We ran SevenNet-0 (machine-learned potential) on Na2GeSeTe (space group P2_1/m) and found that its formation energy is -0.7 eV per atom.
We ran PET-OMat-S (machine-learned potential) on TiNbGe (space group I4/mmm) and found that its formation energy is -0.5 eV per atom.
We ran SCAN+rVV10 on BaPdO3 (space group P6_3mc) and found that its formation energy is -1.8 eV per atom.
We ran hybrid DFT (HSE06) on Ta2NbSn3Se6 (space group P-62m) and found that its formation energy is -0.7 eV per atom.
We ran PET-OMAD-S (machine-learned potential) on ScNbAs (space group P4/nmm) and found that its formation energy is -0.9 eV per atom.
We ran HSE06+D3(BJ) on AlSbSiS (space group P3m1) and found that its formation energy is -0.4 eV per atom.
When MgBeSi2As4 (space group I-4) is calculated with hybrid DFT (HSE06), the formation energy is -0.3 eV per atom.
We ran r²SCAN+D3(BJ) on Zr2HfN3 (space group Immm) and found that its formation energy is -2.0 eV per atom.
When Ca2SnTe3 (space group Immm) is calculated with DFT-PBEsol, the formation energy is -1.2 eV per atom.
When Y6AlGaN2 (space group Fm-3m) is calculated with DFT (LDA), the formation energy is -1.2 eV per atom.
When BaPdN (space group P4_2/mmc) is calculated with hybrid DFT (HSE06) (remark: doubtful: it includes the strain energy of another functional's geometry), the formation energy is -0.4 eV per atom.
We ran PET-OMat-S (machine-learned potential) on Ba2TiS2Te2 (space group I4/mmm) and found that its formation energy is -1.6 eV per atom.
When AlIn3NP2As (space group Pm) is calculated with DFT-PBEsol, the formation energy is -0.1 eV per atom.
We ran WC on MgGa2GeN4 (space group I-42m) and found that its formation energy is -0.6 eV per atom.
We ran DFT (r2SCAN) on Al4InP4Sb (space group I-4) and found that its formation energy is -0.6 eV per atom.
We ran MS1 on B2Al2NAs2P (space group P1) and found that its formation energy is -0.4 eV per atom.
We ran hybrid DFT (HSE06) on TaIrCu4 (space group F-43m) and found that its formation energy is -0.1 eV per atom.
When MgCdSTe (space group R3m) is calculated with DFT-PBEsol, the formation energy is -0.8 eV per atom.
When CdZn5S4Se2 (space group P3m1) is calculated with hybrid DFT (HSE06), the formation energy is -0.9 eV per atom.
When CoRuAg (space group I4mm) is calculated with DFT-PBEsol, the formation energy is 0.4 eV per atom.
We ran PET-OMat-S (machine-learned potential) on Ta5Nb3Pt4 (space group I4mm) and found that its formation energy is -0.4 eV per atom.
When CsNaLi4AsP (space group Pmm2) is calculated with DFT (r2SCAN), the formation energy is -0.6 eV per atom.
When BePb2Zn2Te5 (space group R3m) is calculated with PET-OMat-S (machine-learned potential), the formation energy is -0.3 eV per atom.
We ran DFT-PBEsol on ordered Zr0.5Ti0.5N (space group R-3m) and found that its formation energy is -1.9 eV per atom.
We ran rVV10 on Ca2SnI6 (space group C2/m) and found that its formation energy is -1.6 eV per atom.
When RhNiSi4 (space group R-3m) is calculated with OFR2, the formation energy is -0.4 eV per atom.
When ZnSe (zinc selenide) (space group P6_222) is calculated with vdW-DF3-opt1, the formation energy is -0.5 eV per atom. In experiments on ZnSe (F-43m), the formation enthalpy is -163 kJ/mol, or -0.8447 eV/atom (298 K).
We ran DFT-PBEsol on ordered Si0.25Ge0.75N (space group Pm) and found that its formation energy is -0.3 eV per atom.
We ran hybrid DFT (HSE06) on KCuCl2 (space group I-42d) and found that its formation energy is -1.3 eV per atom.
We ran PET-OMat-S (machine-learned potential) on RhSb (space group P213) and found that its formation energy is -0.2 eV per atom.
When V2TiMoSi4 (space group Pmm2) is calculated with TPSS, the formation energy is -0.4 eV per atom.
We ran DFT (r2SCAN) on ZnP (space group P-1) and found that its formation energy is -0.2 eV per atom.